When Pd₅CdS in P4/mmm is calculated with r2SCAN, the formation energy per atom is -0.33 eV/atom.
We ran PBEsol on SiO₂ in C2/c and found that its formation energy per atom is -2.82 eV/atom. Experimentally, SiO2 (α-quartz) has a formation enthalpy of -910.7 kJ/mol (298 K, assessed for consistency with phase equilibria).
When TaV2S6 in P21/m is calculated with r²SCAN+rVV10, the formation energy per atom is -1.13 eV/atom.
When GaN is calculated with HSE06, the formation energy per atom is -0.56 eV/atom. In experiments on GaN (P63mc), the formation enthalpy is -37.7 kcal/mol, or -0.817 eV/atom (standard heat of formation extracted from N2 equilibrium pressure curve, equilibrium N2 pressure).
When Cu₃Fe₄AuO₈ in R3̄m is calculated with PBE0, the formation energy per atom is -1.23 eV/atom.
We ran r²SCAN+rVV10 on InGeS in P3m1 and found that its formation energy per atom is -0.35 eV/atom.
We ran r2SCAN on DyFe₃Te₄ in C2/m and found that its formation energy per atom is -0.39 eV/atom.
When FeCoNi6 in Fm-3m is calculated with r2SCAN, the formation energy per atom is -0.06 eV/atom.